| formula | space group | case | method | remark | ΔE_f [eV atom⁻¹] |
|---|---|---|---|---|---|
| VMoN2 | P-3m1 | - | PBE | - | -0.77 |
| InGaSbAs | R3m | - | LDA | doubtful: it includes the strain energy of another functional's geometry | -0.17 |
| Co3Cu | P-6m2 | - | r2SCAN | doubtful: it includes the strain energy of another functional's geometry | 0.07 |
| In2TeSe | Cm | sheet, 1 layer | PET-OMat-S+D3(BJ) (machine-learned potential) | - | -0.31 |
| Sb3N5 | Cmcm | - | PBE | doubtful: it includes the strain energy of another functional's geometry | 0.75 |
| ordered In0.5Al0.5 | Pm | - | PBEsol | - | 0.13 |
| TiCoGe | P-62m | - | PBE | - | -0.59 |
| Sc5GaN6 | C2/m | - | PET-OMAD-S (machine-learned potential) | - | -1.76 |